Q: What does r2SCAN with HSE06's shift give for amorphous (Hf0.73Zr0.18Si0.09)O2 (remark: a learned potential made the glass)?
A: The calculated optical gap E_opt from Tauc extrapolation is 5.497 eV and the refractive index at 633 nm is 2.040.